First-principles data

Within PBE+U, Gd3Ni6Pb2 [Im-3m] is found to have a volume of 18 Å³ per atom.

HfWN2 [P4/mmm, #123] was studied in PBE, where its density equals 14.81 g/cm³, its mean distance to the nearest neighbour equals 2.219 Å, its lattice constant a equals 3.139 Å, its lattice constant c equals 4.444 Å and its mean distance from the Hf site to its 6 nearest neighbours equals 2.220 Å.

siderite (iron(II) carbonate) was studied in LDA, where its magnetic moment equals 0.8 μB per atom.

Within rev-vdW-DF2, AgSbF2Br2 [P4mm, #99] is found to have a density of states within about 0.2 eV of the Fermi level of 0.090 states/eV per atom.

BaSrZr2O6 [Amm2, #38] (biaxial ε_∥ = +3%, (010) plane) was studied in PBEsol, where its volume equals 15 Å³ per atom.

Within rev-vdW-DF2, a two-dimensional crystal of SnGeSeTe (ε = +3% along the shortest lattice translation, zero transverse strain) is found to have an energy relative to the unstrained cell of 4.675 meV/atom and a uniaxial stress, positive in tension of 2.116 N/m.

Ag5PS4Cl2 [Amm2, #38] was studied in r²SCAN (remark: doubtful), where its hole mass (harmonic mean over directions) equals 1.422 m_e.

Within r²SCAN, PbSnSTe [P4/mmm, #123] is found to have a formation energy of -0.3 eV per atom.

Within PBEsol+D3, rubidium hexafluorostannate(IV) [Fm-3m, #225] is found to have a formation energy of -2.8 eV per atom.

Ag3Ni2In [P-6m2] (+1% biaxial strain in the (0001) plane) was studied in PBEsol (remark: doubtful), where its energy relative to the unstrained cell equals 1.794 meV/atom.

Within PBEsol, Li2VSe2 [P-4m2, #115] (P-4m2-ordered, unlike-pair fraction 67%) is found to have a magnetic moment of 0.6 μB per atom.

Within PBEsol, GeSi2 [C2/m, #12] (biaxial ε_∥ = -3%, (001) plane) is found to have a lowest optical phonon at the zone centre (negative if imaginary) of 89.66 cm⁻¹.